Simulation summary

crystal; space group; system; theory; remark; result; measured
tungsten tin platinum sulfide WSnPtS6; No. 156; -; revTPSS; -; average DOS within approximately ±0.2 eV of the Fermi level 0.171 states/eV per atom; -
intermetallic BaNiCu2; No. 166; -; PBEsol+DMFT; -; computed bandgap 0.0 eV; -
BaLaFe2O6; P4/mmm; -; PBEsol+DMFT; -; "largest long-lived d-shell local moment in the paramagnetic state 4.164 Bohr magnetons; largest instantaneous d-shell magnetic moment 4.266 Bohr magnetons"; -
niobium tungsten oxide NbWO4; No. 65; -; PBEsol+DMFT; -; "largest long-lived d-shell local moment in the paramagnetic state 0.142 Bohr magnetons; largest instantaneous d-shell magnetic moment 1.464 Bohr magnetons; ratio of the quasiparticle effective mass to the band mass 1.068"; -
BaSrTiRuO6; No. 216; -; rVV10; -; magnetization M 0.2 Bohr magnetons per atom; -
ordered GeS0.4Se0.6; No. 139; -; DFT-r2SCAN; -; "a-axis length 3.915 Å; lattice parameter c 27.63 Å; mass density 5.208 g cm⁻³; average nearest-neighbor distance ⟨d_NN⟩ 2.690 Å"; -
silver titanium tin sulfide AgTiSnS4; No. 74; +2% [001] uniaxial strain, lateral dimensions fixed; DFT-r2SCAN; -; computed bandgap 0.0 eV; -
NiAu3In; I4mm; -; vdW-DF3-opt1; -; average DOS within approximately ±0.2 eV of the Fermi level 0.546 states/eV per atom; -
Al5GaN5As; No. 1; -2.4% isotropic strain within the (001) plane; DFT-HSE06; -; "a-axis length 4.499 Å; unit cell dimension b 5.458 Å; lattice parameter c 6.569 Å; mass density 4.109 g cm⁻³; average nearest-neighbor distance ⟨d_NN⟩ 1.922 Å; shortest N–neighbor distance in the first coordination shell 1.867 Å"; -
intermetallic CoPd2; No. 63; udud magnetic order; DFT-r2SCAN; -; magnetization M 0.0 Bohr magnetons per atom; -
titanium tungsten carbide Ti2WC2; No. 127; -; DFT-r2SCAN; -; lowest optical-branch frequency at the BZ center (negative for an imaginary mode) -89.12 cm⁻¹; -
rubidium sodium zinc fluoride Rb2NaZnF6; No. 225; -; PET-MAD-S 1.6 (machine-learned potential); -; "isotropic shear modulus μ (Hill approximation) 22.89 GPa; E_Hill 58.63 GPa; VRH Poisson's ratio 0.281; longitudinal wave speed c_L in a polycrystal 4.236 km s⁻¹; aggregate shear-wave velocity V_S 2.340 km s⁻¹; θ_D from the mean sound velocity 316.0 K"; -
ordered CaZn2Al0.5Ga1.5; No. 21; -; PET-OMat-S (machine-learned potential); -; V/N 20 Å3/atom; -
magnesium tin sulfide Mg2SnS4; No. 121; +2.4% isotropic strain within the (100) plane; DFT-PBEsol; -; V/N 25 Å3/atom; -
Al2Si2O7; No. 227; -; rigid-ion Morse (force field); -; lowest optical-branch frequency at the BZ center (negative for an imaginary mode) -164.5 cm⁻¹; -
KB2AsO6; No. 148; lattice fixed to that of KB2SbO6; DFT-HSE06; -; "computed direct band gap 5.228 eV; isotropic shear modulus μ (Hill approximation) 41.00 GPa; E_Hill 95.44 GPa; stiffness matrix element C11 221.0 GPa; stiffness matrix element C12 23.71 GPa; stiffness matrix element C13 7.86 GPa"; -
Cr2N; I41/amd; -; MS-B86bl; -; formation energy per atom 0.0 eV per atom; Cr2N (hexagonal, P-31m): formation enthalpy -25.2 kcal/mol
MnNi3S4; P-43m; -; DFT-r2SCAN; -; average DOS within approximately ±0.2 eV of the Fermi level 0.509 states/eV per atom; -
C16H6S6; No. 15; external pressure of 6 GPa; r2SCAN+D3(BJ); -; reciprocal of the direction-averaged inverse hole effective mass 0.822 m0; -
titanium iron germanide TiFeGe; No. 194; -; RPA@r2SCAN; doubtful: it includes the strain energy of another functional's geometry; formation energy per atom -0.4 eV per atom; -
L12 Fe3Ga; No. 221; -1% [110] uniaxial strain; SCAN; -; magnetization M 1.8 Bohr magnetons per atom; -
Be5Fe; F-43m; +3% uniaxial strain along [001]; PET-OMat-S (machine-learned potential); -; V/N 8 Å3/atom; -
titanium tantalum cadmium carbide Ti3TaCd2C2; No. 156; -; DFT-PBEsol; -; "stiffness matrix element C33 227.1 GPa; stiffness matrix element C44 54.31 GPa; VRH Poisson's ratio 0.269; longitudinal wave speed c_L in a polycrystal 5.410 km s⁻¹; aggregate shear-wave velocity V_S 3.041 km s⁻¹; θ_D from the mean sound velocity 411.3 K"; -
intermetallic Ta4V3; No. 191; -; r2SCAN-L; -; average DOS within approximately ±0.2 eV of the Fermi level 1.036 states/eV per atom; -
ordered Cu2CdSi0.5Ge0.5S4; No. 38; -; DFT (LDA); -; reciprocal of the direction-averaged inverse hole effective mass 0.403 m0; -
In2CS; No. 122; -; DFT-PBEsol; doubtful; static ε_r 15; -
iridium palladium silicide Ir2PdSi2; No. 127; -; PET-OMat-S (machine-learned potential); -; V/N 14 Å3/atom; -
intermetallic Sc3CoZn2; No. 123; -; DFT-PBEsol; -; V/N 17 Å3/atom; -
ZnAl2GeO6; No. 164; -; MS2; -; computed bandgap 0.0 eV; -
CH3N3O2Se; No. 2; lattice fixed to that of CH3N3O2S; DFT (LDA); -; m_e* 3.93 m0; -
Te2Se; R3m; at 1.5 GPa; HSE06+D3; -; computed bandgap 0.7 eV; -
potassium silver chloride K2AgCl; No. 63; -; DFT-r2SCAN; -; V/N 34 Å3/atom; -